Simulation summary

| Compound | Space group | Method | Formation energy [eV atom⁻¹] | experimental value |
|---|---|---|---|---|
| LiSn2P2 | No. 166 | r²SCAN | -0.26 | - |
| alpha-manganese sulfide | No. 225 | r2SCAN+rVV10 | -1.09 | formation enthalpy -213.38 kJ/mol (298 K) |